{"formula": "GaAg2BSe4", "sg": "I-4", "case": "gallium-on-silver antisite defect (GaAg), Wyckoff position 2a (0, 0, 0)", "xc": "r²SCAN with HSE06 band edges", "remark": "further charges may be stable", "unpaired electrons (charge +2)": 0.00, "unpaired electrons (charge +1)": 1, "unpaired electrons (charge 0)": 0.00}
{"formula": "Hf4NbC5", "sg": "R-3m", "case": "(0001) surface, ending in half a plane of Nb over C", "xc": "r2SCAN meta-GGA", "tensile surface stress averaged over directions [N/m]": -2.3}
{"formula": "CuSrTeF", "sg": "P4/nmm", "case": "fluorine-on-tellurium antisite defect (FTe)", "xc": "r²SCAN with HSE06 band edges", "transition level above valence band (+1/-1) [eV]": 0.80, "transition level below conduction band (+1/-1) [eV]": 1.75, "transition level above valence band (-1/-2) [eV]": 2.33, "transition level below conduction band (-1/-2) [eV]": 0.22, "transition level above valence band (-2/-3) [eV]": 2.46, "transition level below conduction band (-2/-3) [eV]": 0.08}
{"formula": "Be2TeS", "sg": "I-42d", "case": "substitutional phosphorus on the sulfur site (PS)", "xc": "r²SCAN with HSE06 band edges", "remark": "further charges may be stable", "unpaired electrons (charge 0)": 1, "unpaired electrons (charge -1)": 0.00}
{"formula": "Mo7La7O30", "sg": "R-3", "case": "(10-10)-oriented surface, top layer 2 O (out of 5 O), then 2 O (out of 3 O), La (out of LaO), LaO, Mo, Mo (out of MoO), O, O (out of MoO), O (out of LaO), O, O (out of 3 O), 2 O, 3 O (out of 5 O) and LaMo", "xc": "r²SCAN+U", "surface energy [J/m²]": 0.54}
{"formula": "delafossite CuYO2", "sg": "R-3m", "case": "(01-12)-oriented surface, top layer O, then YCu", "xc": "r2SCAN meta-GGA", "outer atoms move out from slab middle (O) [Å]": -0.14}
{"formula": "MoCdTeO6", "sg": "P-42_1m", "case": "tellurium-on-molybdenum antisite defect (TeMo)", "xc": "r²SCAN+rVV10 with HSE06 band edges", "zero phonon line (hole capture at charge -2) [eV]": 2.20, "relaxation energy (hole capture at charge -2) [eV]": 0.56, "mean phonon energy (hole capture at charge -2) [meV]": 45, "lower bound on the Huang Rhys factor (hole capture at charge -2)": 12.6, "classical barrier to nonradiative capture (hole capture at charge -2) [eV]": 1.19, "emission peak if radiative (hole capture at charge -2) [eV]": 1.64}
{"formula": "alpha-SnSe", "case": "neutral vacancy on the tin sublattice (VSn), μ_Sn at the Sn-rich limit", "xc": "r²SCAN+rVV10", "unrelaxed formation energy [eV]": 2.25, "change of net moment [μB]": 0.0}
{"formula": "GdVO4", "sg": "I41/amd", "case": "(100) surface, ending in O over GdVO2", "xc": "r2SCAN meta-GGA", "filled surface states above valence top [eV]": 0.39, "tensile surface stress averaged over directions [N/m]": 1.2}
{"formula": "Ca5SrO6", "sg": "C2/m", "case": "substitutional lithium on the strontium site (LiSr), defect formation energy minimized over growth conditions", "xc": "r²SCAN with HSE06 band edges", "formation energy with Fermi level in mid gap [eV]": -0.19}
{"formula": "Ga2Se3", "sg": "I4_1md", "case": "(101)-oriented surface, top layer half a plane of Ga, then Se", "xc": "r²SCAN+rVV10", "work function [eV]": 5.29}
{"formula": "K3Ge(OH)S3·H2O", "sg": "P-1", "case": "substitutional nitrogen on the oxygen site (NO), 2i site at (0.46, 0.51, 0.21)", "xc": "HSE06 hybrid DFT", "transition level above valence band (+1/-1) [eV]": 1.90, "transition level below conduction band (+1/-1) [eV]": 2.37}